Simulation summary

We ran DFT-PBE on MgCaB8 (Pmn21) and found that its lattice constant a is 4.392 Å, its lattice constant b is 5.415 Å, its lattice constant c is 7.924 Å, its density is 2.658 g/cm³ and its mean distance to the nearest neighbour is 1.876 Å.